First-principles data

Compound	Space group	System	Method	Remark	Result
triclinic Ba2CuTeO6	P-1	calculated at 300 K	r2SCAN	-	lattice thermal conductivity along the a axis 1.6 W/m·K; κ_lat (b axis) 1.3 W/m·K; c-axis lattice thermal conductivity 1.5 W/m·K
tetragonal Ag2GaBSe4	I-4	-	r2SCAN	-	largest ωLO among the polar modes 550 1/cm
hexagonal HfPtAl	P-62c	-	r2SCAN	-	atomic volume 17 A^3/atom
chalcopyrite LiInSe2	I-42d	at 300 K	r²SCAN+rVV10	-	cubic anharmonic force as a percentage of the harmonic force at classical thermal displacements 23; percent of heat-carrying phonon scattering due to four-phonon processes 18; off-diagonal contribution to lattice thermal conductivity in percent 1
tetragonal diindium pentatelluride	I4/m	-	HSE06 + SOC	-	S_undoped(900 K) with DOS scattering -548 μV K⁻¹
tetragonal SrAg2P4O12	P4/nbm	-	r2SCAN	without LO-TO splitting	top zone-centre optical mode 1253 1/cm
cubic strontium phosphide	Ia-3	-	r²SCAN+rVV10	-	one-dimensional rms displacement of Sr atoms at 0 K 0.046 Å; one-dimensional rms displacement of P atoms at 0 K 0.056 Å
monoclinic palladium sulfite	P21/m	p-type conduction	r²SCAN + SOC	The undoped crystal's own electrons and holes change the coefficient by 10 μV/K or more up to 10¹⁹ per cm³ at 900 K, and the second set's often at heavier doping and lower temperature too. Those values hang on the gap, and on giving electrons and holes the same relaxation time. r2SCAN usually makes a gap too narrow. HSE06 gives these bands a gap of 2.38 eV	Seebeck coefficient S at T = 600 K and doping concentration 1e+18 cm⁻³ 728 μV K⁻¹; Seebeck coefficient S at T = 600 K and doping concentration 1e+19 cm⁻³ 530 μV K⁻¹; Seebeck coefficient S at T = 600 K and doping concentration 1e+20 cm⁻³ 334 μV K⁻¹; Seebeck coefficient S at T = 600 K and doping concentration 1e+21 cm⁻³ 155 μV K⁻¹
W2MoSe4S2	P3m1	-	r²SCAN+rVV10	without LO-TO splitting	top zone-centre optical mode 425 1/cm
chalcopyrite silver aluminum selenide	I-42d	-	r2SCAN	-	(s11 + s12) at T = 0 K 19.2 1/TPa; elastic compliance constant s13 at T = 0 K -14.2 1/TPa; elastic compliance constant s33 at T = 0 K 35.8 1/TPa
monoclinic IrBi2	P21/c	-	r²SCAN + SOC	The undoped crystal's own electrons and holes change the coefficient by 10 μV/K or more up to 10²⁰ per cm³ at 300 K, up to 10²⁰ at 600 K and up to 10²¹ at 900 K, and the second set's often at heavier doping and lower temperature too. Those values, of which some even have their sign reversed, hang on the overlap, and on giving electrons and holes the same relaxation time. HSE06 gives these bands a gap of 0.07 eV	relaxation-time-normalized electrical conductivity of the undoped crystal at room temperature 3.1 ×10¹⁸ per Ω m s; relaxation-time-normalized electrical conductivity of the undoped crystal at 600 K 6.4 ×10¹⁸ per Ω m s; relaxation-time-normalized electrical conductivity of the undoped crystal at 900 K 12 ×10¹⁸ per Ω m s
monoclinic Sr2BiInO6	P21/c	-	r2SCAN	-	rms displacement of In along the a axis at 298 K 0.063 Å; RMS atomic displacement (In, b axis, 298 K) 0.062 Å; rms displacement of In along c at 298 K 0.062 Å; rms displacement of O along the a axis at 298 K 0.091 Å; RMS atomic displacement (O, b axis, 298 K) 0.095 Å; rms displacement of O along c at 298 K 0.094 Å
BeO	P42/mnm	holes	PBEsol on HSE06 bands + SOC	The power factor isn't converged with the carriers' mesh of wavevectors	drift mobility μd at room temperature 88 cm²/Vs; weighted mobility μw at room temperature 600 cm²/Vs; diffusion coefficient D at room temperature 2.3 cm²/s; τm(300 K) 84 fs; acoustic phonon contribution to resistivity (to the nearest 5%) 10; conductivity effective mass at room temperature 1.7 mₑ
monoclinic vanadium(III) sulfate	C2/c	-	r²SCAN+U	without LO-TO splitting	top zone-centre optical mode 1375 1/cm
orthorhombic Ba2Nb2O7	Cmc21	p-type conduction	HSE06 + SOC	-	Seebeck coefficient S at T = 900 K and doping concentration 1e+18 cm⁻³ 784 μV K⁻¹; Seebeck coefficient S at T = 900 K and doping concentration 1e+19 cm⁻³ 586 μV K⁻¹; Seebeck coefficient S at T = 900 K and doping concentration 1e+20 cm⁻³ 387 μV K⁻¹; Seebeck coefficient S at T = 900 K and doping concentration 1e+21 cm⁻³ 183 μV K⁻¹
tetragonal LaAuSb2	P4/nmm	-	PBEsol + SOC	-	electrical resistivity along the a axis at room temperature 30 μΩ·cm; ρ (I ∥ c) at room temperature 140 μΩ·cm